{"compound": "monoclinic Cu4Hg2SiGeS8", "space_group": "Pm", "system": "under uniaxial strain of +0.5% in the [100] direction", "method": "CHGNet 0.3.0 (machine-learned potential)", "lowest optical phonon at the zone centre (negative if imaginary) [cm⁻¹]": 20.93}
{"compound": "tetragonal Li2TlPO4", "space_group": "I-42m", "system": "under uniaxial strain of -1.5% in the [100] direction", "method": "DFT-HSE06", "theoretical band gap [eV]": 4.4}
{"compound": "monoclinic ScTeSe", "space_group": "Cm", "method": "DFT-r2SCAN", "density of states within about 0.2 eV of the Fermi level [states/eV per atom]": 0.311}
{"compound": "tetragonal YLuVAsO8", "space_group": "I-4m2", "method": "LDA+U", "mean electron mass [electron masses]": 2.11}